First-principles data

Within DFT (PBEsol), Pd_W at the 1/2⟨111⟩ edge dislocation in tungsten (Im-3m, no. 229) (1/2⟨111⟩(110) slip system, dislocation line along ⟨112⟩, one defect every 7.7 Å along the dislocation) is found to have a nearest-neighbor distance of Pd in the bulk of 2.76 angstrom and a q_Löwdin(Pd), bulk of 0.33 e.
Cp adsorbed on Si-terminated C49-TiSi2(021) (axes a < c < b) was studied in rev-vdW-DF2, where its shortest C-Si distance (adsorbate C, surface Si) equals 1.97 angstrom and its longest intra-adsorbate C-C bond length equals 1.49 angstrom.
the dissociation of gaseous SeH into Se and H atoms was studied in B2GP-PLYP-D3(BJ)//ωB97X-D3(BJ) (remark: not checked against measurements), where its bond strength (BDE, 0 K) equals 3.11 eV.
Within r2SCAN+rVV10, an isolated Al2O3(100) slab of 6 cation layers built from the θ phase (C2/m) (indices defined for lattice constants 11.8, 2.9, 5.6 Å, nothing adsorbed) (remark: not checked against measurements) is found to have an average Bader charge on the cations of cation plane 1, counting inwards from the surface (mean of the two sides) of 2.50 e, an average Bader charge on the cations of cation plane 2, counting inwards from the surface (mean of the two sides) of 2.51 e and an average Bader charge on the cations of cation plane 3, counting inwards from the surface (mean of the two sides) of 2.50 e.
aqueous [Ba(C2O4)(H2O)8] (tricapped trigonal prismatic, singlet, ligand bound by 1 carboxyl O; ligand, in any protonation state: oxalate) was studied in B3LYP-D4/C-PCM with no outer waters, where its harmonic wavenumber of the highest-frequency mode equals 3849 cm-1.
Within transition-state theory on RPBE//r2SCAN+rVV10, the reaction Et* + H* → C2H6 (ligand's removal by adsorbed hydrogen; following C2H6 → Et* + H*) on bare Ru(0001) (1.01 nm² cell) (remark: not checked against measurements) is found to have a log₁₀ of the first-order rate constant for barrier crossing at 100 °C, in s⁻¹ of 3.4, a log₁₀ of the first-order rate constant for barrier crossing at 200 °C, in s⁻¹ of 5.7, a log₁₀ of the first-order rate constant for barrier crossing at 300 °C, in s⁻¹ of 7.2 and a log₁₀ of the first-order rate constant for barrier crossing at 400 °C, in s⁻¹ of 8.2.
A Zn atom (bonded to 4 O; 3.31 Å from the defect) at interstitial H (charge -1; as a hydroxyl; nearest metals Zn at 2.3 Å, Zn at 2.6 Å, In at 2.9 Å, In at 3.0 Å and In at 3.3 Å) in a-InGaZnO4 at a low density of 5.24 g/cm³ was studied in HSE06 on r2SCAN geometries (remark: such values missed their lab check; a learned potential made the glass; metals trap two of the electrons, and in HSE06 such forms are almost never as stable as charge +1), where its ⁶⁷Zn quadrupole coupling C_Q (eQV_zz/h) equals -10.3 MHz.
Pca2_1 Hf0.5Zr0.5O2:(Al,Si) with 12.5% Al and 6.25% Si on the cation sublattice and 3.12% charge-compensating V_O on the O sublattice (fully relaxed (zero stress), one Hf13Zr13Al4Si2O62 SQS realization, single ferroelectric domain, Voigt axes 1 ∥ long lattice vector and 3 ∥ P counted from fluorite) was studied in DFT (r2SCAN) (remark: not checked against measurements; the polar phase is strongly distorted), where its C44 equals 61 GPa, its C55 equals 24 GPa and its C66 equals 74 GPa.
Within r2SCAN+rVV10, V_O near the a-Al2O3/a-InGa3Zn2O8 interface (5.1 Å into the amorphous Al2O3 from interface 2, total charge 0, reaction: the O vacancy + H2 → 2 H on its cations) (remark: one path at one site in one model; not checked against measurements) is found to have an E_a,rev of 1.68 eV.
Within LAK on r2SCAN geometries, an O atom (bonded to 2 In and 2 Zn; 3.53 Å from the defect) at interstitial H (charge +1; as a hydroxyl; nearest metals In at 2.3 Å, In at 2.6 Å, Zn at 2.6 Å, In at 2.6 Å and In at 2.8 Å) in amorphous indium gallium zinc oxide with an atomic ratio of In:Ga:Zn = 4:1:1 (remark: such values missed their lab check; a learned potential made the glass) is found to have a ¹⁷O quadrupolar coupling constant C_Q of -2.48 MHz.
the gas-phase ion-pair formation e⁻ + HOCH2CH2OH → HOCH2CH2O⁺ (rearranged) + H⁻ + e⁻ (parent molecule: ethylene glycol) was studied in B2GP-PLYP-D3(BJ)//ωB97X-D3(BJ) (remark: not checked against measurements), where its thermochemical threshold at 0 K equals 10.32 eV.
Ethanol adsorbed on pristine Pt(111) (1.07 nm² surface unit cell) was studied in rev-vdW-DF2//r2SCAN+rVV10 (remark: this method missed its lab check on desorption; its electronic state is in doubt), where its E_ads of the molecule (negative = bound) equals -0.64 eV.
Within HSE06 on r2SCAN geometries, an O atom (bonded to 4 Zn; 3.62 Å from the defect) at an O vacancy (charge +2; the missing O was bonded to 1 Ga and 3 Zn; nearest metals Zn at 1.9 Å, Zn at 2.4 Å, Ga at 2.8 Å, Zn at 3.0 Å and Zn at 3.1 Å) in amorphous In-Ga-Zn oxide (In:Ga:Zn = 1:3:6) (remark: such values missed their lab check; a learned potential made the glass) is found to have a ¹⁷O quadrupolar coupling constant C_Q of 2.33 MHz.
one iridium atom on free-standing monolayer 1H-MoS2 with oxygen in place of one sulfur of the upper face (adsorption from the upper side, 81 sheet atoms per supercell) was studied in HSE06+rVV10 on r2SCAN+rVV10 geometries, where its HOMO energy relative to the vacuum level on the atom's side equals -5.89 eV and its LUMO energy relative to the vacuum level on the atom's side equals -4.64 eV.
Within LAK + Boltzmann transport with a constant mean free path, NaCl-type tin monophosphide (r2SCAN lattice parameters and atomic positions) (remark: the same calculation in r2SCAN missed its lab check) is found to have a Hall carrier density at 295 K from the absolute value of the average Hall coefficient of 2.58 ×10²² cm⁻³ and a Hall mobility per nanometre of carrier mean free path (T = 295 K) of 2.58 cm² V⁻¹ s⁻¹.
Within r2SCAN+rVV10 on rescaled rev-vdW-DF2 geometries, substitutional Cl at a site 4.4 Å below the Mo(110) surface (remark: the same calculation in rev-vdW-DF2 missed its lab check on pure metals) is found to have an incorporation energy of Cl in place of Mo (Cl supplied by gaseous HCl minus ½ H2, displaced atom going to crystalline Mo) of 3.99 eV.
the reaction HCl* → Cl* + H* on Si-terminated tetragonal MoSi2(112) precovered with 4.8 Si per nm² (1.24 nm² surface supercell) was studied in optB88-vdW//rev-vdW-DF2 (remark: the same calculation in rev-vdW-DF2 missed its lab check on clean surfaces' barriers), where its E_TS − E_IS, with the adsorbed reactant as initial state equals 0.13 eV, its energy of the activated complex relative to the reactant in the gas phase equals -0.25 eV and its ΔE_a,app (covered − clean), with gas-phase reference states equals -0.20 eV.
Cobalt in an interstitial position in FeSi-type ruthenium monosilicide was studied in hybrid DFT (HSE06), where its shortest Co–Si bond length, q = +1 equals 2.06 angstrom, its shortest Co–Si bond length, q = 0 equals 2.06 angstrom and its shortest Co–Si bond length, q = -2 equals 2.06 angstrom.
the gas-phase dissociative ionization e⁻ + Ga(allyl)3 → Ga(allyl)2⁺ + allyl + 2 e⁻ was studied in ωB97M-V//ωB97X-D3(BJ) (remark: not checked against measurements), where its thermochemical threshold at 0 K equals 8.35 eV.
An O atom (bonded to 4 Zn; 2.74 Å from the defect) at an O vacancy holding one H (charge -1; as H on metal; the missing O was bonded to 4 Zn; nearest metals Zn at 1.1 Å, Zn at 1.6 Å, Zn at 2.2 Å, Zn at 3.2 Å and Zn at 3.3 Å) in amorphous indium gallium zinc oxide with an atomic ratio of In:Ga:Zn = 1:1:4 was studied in HSE06 on r2SCAN geometries (remark: such values missed their lab check; a learned potential made the glass; metals trap two of the electrons, and in HSE06 such forms are almost never as stable as charge +1; includes a lasting rearrangement of the glass), where its ¹⁷O quadrupolar coupling constant C_Q equals 3.43 MHz.
Hf0.5Zr0.5O2 + 3.12 at.% Lu + 3.12 at.% Ta (cation basis), orthorhombic Pbca, antipolar (fully relaxed, single Hf15Zr15LuTaO64 SQS) was studied in r2SCAN+rVV10, where its cell volume normalised by the number of cation sites equals 33.27 Å³.
Within r2SCAN + a Boltzmann size-effect model, Zr3Al (Pm-3m) ((111) top surface, current along [10-1], single crystal with fully diffuse surfaces) (remark: not checked against measurements; its bulk resistivity comes from a calculation that missed its lab check) is found to have an electrical resistivity at T = 295 K for a square cross-section interconnect line with 5 nm width of 60.7 micro-ohm cm, an electrical resistivity at T = 295 K for a square cross-section interconnect line with 10 nm width of 48.1 micro-ohm cm and an electrical resistivity at T = 295 K for a square cross-section interconnect line with 20 nm width of 41.7 micro-ohm cm.
An O atom (bonded to 2 Ga and 1 Zn; 3.11 Å from the defect) at an O vacancy holding two H (charge +2; as one H on metal and a hydroxyl; the missing O was bonded to 1 Ga and 3 Zn; nearest metals Zn at 1.8 Å, Zn at 1.9 Å, Zn at 2.1 Å, Ga at 2.4 Å and In at 3.4 Å) in amorphous indium gallium zinc oxide with an atomic ratio of In:Ga:Zn = 1:2:1 was studied in HSE06 on r2SCAN geometries (remark: such values missed their lab check; a learned potential made the glass), where its ¹⁷O quadrupolar coupling constant C_Q equals -5.52 MHz.
a 5-atom Cu cluster on Ge(100)-(2×1), with one H on each dimer atom (lowest heaped or upright form) was studied in r2SCAN+rVV10, where its minimum Cu–Cu distance within the cluster equals 2.32 angstrom, its distance to the nearest surface H atom equals 1.61 angstrom, its net atomic charge summed over the cluster, Bader method equals 0.16 e, its net spin magnetization of the cluster by Hirshfeld partitioning equals 0.0 Bohr magnetons and its cluster–support adhesion energy, E_adh (gas-phase cluster fixed in the adsorbed geometry as reference, positive for binding) equals 4.86 eV.
gaseous Zr(MeCp)2(OMe) (name: methoxobis(methylcyclopentadienyl)zirconium) was studied in ωB97M-V//ωB97X-D3(BJ) (remark: more diffuse functions might bind the anion more), where its Zr 4d character of the excess-electron orbital in the relaxed anion equals 64 %, its C 2p character of the excess-electron orbital in the relaxed anion equals 20 %, its Zr 5s character of the excess-electron orbital in the relaxed anion equals 11 % and its root-mean-square radius of the excess electron's orbital at the optimized anion geometry equals 2.1 angstrom.
the reaction 6 Pt(CH2CHCH2)2(g) + 5 SiH3N(CH3)2(g) → Pt6Si5(s) + 12 CH3CHCH2(g) + 4 HN(CH3)2(g) + CH3NCH2(g) was studied in CCSD(T) with measured sublimation enthalpies and rev-vdW-DF2's formation energy of the solid, where its enthalpy of reaction at 298 K equals -17.66 eV.
the gas-phase dissociative electron attachment e⁻ + MoOCl(NEt2) → MoO(NEt2) + Cl⁻ was studied in ωB97M-V//ωB97X-D3(BJ) (remark: not checked against measurements; a ground state's spin is unsure), where its thermochemical threshold at 0 K equals 0.90 eV.
Within DFT (r2SCAN), a complex of hydrogen in an interstitial position and a beryllium atom occupying a gallium lattice site in beta-gallium oxide (C2/m, no. 12) (charge +1, at a 4-fold site of Ga, C1 symmetry, local vibrational mode: the 2nd highest of 3, a bend or wag of H across its bond to O) (remark: a nearby empty level may soften the modes too much) is found to have a harmonic isotopic shift on replacing ¹⁶O with ¹⁸O at a site 0.97 Å from the defect's H of -1.8 cm-1.
Within optB88-vdW//PBE0-D3(BJ), the gas-phase reaction Al(CH3CH2CH2CH2)(CH3)2 → AlH(CH3)2 + CH3CH2CHCH2 (remark: the same calculation in ωB97M-V missed its lab check on main-group barriers; the saddle lies below the separated products) is found to have a one-step enthalpy of activation, 298 K of 95.3 kJ/mol.
Within PBEsol on rescaled r2SCAN geometries, a free-standing wire, 0.6 nm across and running along [110], of titanium aluminide (P4/mmm, no. 123) (indices of the four-atom cell, 5 atoms per repeat, as Al3Ti2, 300 K, current along the wire) (remark: not checked against measurements) is found to have a ballistic conductance G_b of 3.55 G₀, a Sharvin conductance per unit area of 0.973 ×10¹⁵ S/m², a per-area ballistic conductance ratio (G/A)/(G/A)_bulk of 1.10, a σ/σ_bulk (same constant τ) of 1.07 and a relative contribution of the majority spin channel to the total ballistic conductance of 49 %.
Within rev-vdW-DF2, the reaction CH3CH2CH3* → CH3CH2CH2* + H* on Ir(111) (remark: this method missed its lab check) is found to have an E_TS − E_IS, with the adsorbed reactant as initial state of 0.60 eV and an energy of the activated complex relative to the reactant in the gas phase of 0.18 eV.
The reaction HfCl4 → HfCl3* + Cl* at a full inhibitor layer of butylamine (bound by BuNH2 → C4H10N* + ½ H2; 6.1 per nm²) on pristine Cu(111) (1.48 nm² slab cell, gas phase at 10 Pa) was studied in transition-state theory on r2SCAN+rVV10 (remark: not checked against measurements; a product has no bond to the surface, and might desorb; an inhibitor lifts off the surface, over an unknown barrier; from a constrained structure, not a true saddle; includes a rearrangement of the surface; the inhibitors move aside, over an unknown barrier; the product can fall back, so it assumes a further step that takes 1 s; with estimated vibrations), where its log10(r_net / s⁻¹) per site at 150 °C, competing reactions neglected equals -2.0, its log10(r_net / s⁻¹) per site at 250 °C, competing reactions neglected equals -2.8 and its log10(r_net / s⁻¹) per site at 350 °C, competing reactions neglected equals -4.2.